First-principles data

formula & symmetry & case & theory & result & observed \\
\hline
NbVC2 & P-6m2 & - & r²SCAN & DOS near E$_{F}$ (about ±0.2 eV) 0.571 states/eV per atom; ⟨v$_{F}$⟩ 4.452 10⁵ m/s; isotropically averaged Drude plasma energy 5.374 eV; ab-plane unscreened plasma frequency 4.623 eV; Drude plasma energy ħω_p along the c axis 6.626 eV; (ρλ)_avg over directions 8.350 10⁻¹⁶ Ω m² & - \\
CNTaTi & P4/mmm, no. 123 & - & PBEsol & DOS near E$_{F}$ (about ±0.2 eV) 0.340 states/eV per atom; ⟨v$_{F}$⟩ 7.960 10⁵ m/s; Hill shear modulus 205.3 GPa; E$_{Hill}$ 507.6 GPa; elastic tensor component C$_{11}$ 573.9 GPa; elastic tensor component C$_{12}$ 248.5 GPa & - \\
Hf2ZrNbN4 & I-4m2 & - & r²SCAN & DOS near E$_{F}$ (about ±0.2 eV) 0.371 states/eV per atom; Hill shear modulus 157.3 GPa; E$_{Hill}$ 398.3 GPa; elastic tensor component C$_{11}$ 612.5 GPa; elastic tensor component C$_{12}$ 119.9 GPa; elastic tensor component C$_{13}$ 118.5 GPa & - \\
CHf$_{2}$N$_{2}$V & P3m1, no. 156 & - & PBEsol & DOS near E$_{F}$ (about ±0.2 eV) 0.388 states/eV per atom; Hill shear modulus 178.4 GPa; E$_{Hill}$ 438.2 GPa; elastic tensor component C$_{11}$ 490.1 GPa; elastic tensor component C$_{12}$ 130.0 GPa; elastic tensor component C$_{13}$ 176.6 GPa & - \\
hcp yttrium & - & at 1 GPa & PBE & DOS near E$_{F}$ (about ±0.2 eV) 1.970 states/eV per atom; ⟨v$_{F}$⟩ 2.572 10⁵ m/s & - \\
Tl & P63/mmc & - & vdW-DF-C09 & DOS near E$_{F}$ (about ±0.2 eV) 0.413 states/eV per atom; ⟨v$_{F}$⟩ 11.45 10⁵ m/s & - \\
Al$_{2}$Ru$_{3}$Ti & P-3m1, no. 164 & - & PBEsol & DOS near E$_{F}$ (about ±0.2 eV) 0.597 states/eV per atom; Hill shear modulus 112.4 GPa; E$_{Hill}$ 289.1 GPa; elastic tensor component C$_{11}$ 379.9 GPa; elastic tensor component C$_{12}$ 149.6 GPa; elastic tensor component C$_{13}$ 145.8 GPa & - \\
elemental sodium & Im-3m, no. 229 & - & r²SCAN & DOS near E$_{F}$ (about ±0.2 eV) 0.443 states/eV per atom; ⟨v$_{F}$⟩ 11.16 10⁵ m/s; isotropically averaged Drude plasma energy 6.100 eV; (ρλ)_avg over directions 14.37 10⁻¹⁶ Ω m² & plasma energy 5.71 eV (bcc, optical) \\
In$_{2}$Ni$_{3}$S$_{2}$ shandite & - & - & LDA & DOS near E$_{F}$ (about ±0.2 eV) 0.471 states/eV per atom & - \\
CaSb$_{2}$Zn$_{2}$ & P-3m1, no. 164 & - & LDA & DOS near E$_{F}$ (about ±0.2 eV) 0.045 states/eV per atom & - \\
breithauptite (NiSb) & P63/mmc & - & PBEsol & DOS near E$_{F}$ (about ±0.2 eV) 0.509 states/eV per atom; isotropically averaged Drude plasma energy 6.345 eV; ab-plane unscreened plasma frequency 6.516 eV; Drude plasma energy ħω_p along the c axis 5.988 eV; (ρλ)_avg over directions 9.735 10⁻¹⁶ Ω m²; ρ$_{0λ}$ within the basal plane 9.514 10⁻¹⁶ Ω m² & - \\
TiAl3-type Ga$_{3}$Nb & - & - & optB88-vdW & DOS near E$_{F}$ (about ±0.2 eV) 0.170 states/eV per atom; ⟨v$_{F}$⟩ 3.258 10⁵ m/s & - \\